Task: estimate the v2-sregTM result for rhombohedral SnInAu (R-3m).
Answer: density of states within about 0.2 eV of the Fermi energy 0.374 states/eV per atom

Task: estimate the r²SCAN+rVV10 result for Y2Pt2Ni (Immm) (remark: doubtful: the average over energy may be far from the value at the Fermi level itself, and can even change the other way).
Answer: density of states within about 0.2 eV of the Fermi energy 0.871 states/eV per atom

Q: What does PBEsol give for orthorhombic BiSrAs (Cmcm)?
A: The density of states within about 0.2 eV of the Fermi energy is 0.372 states/eV per atom.

Q: What does mBEEF give for tetragonal Ga3AuLa (I4mm)?
A: The density of states within about 0.2 eV of the Fermi energy is 0.255 states/eV per atom.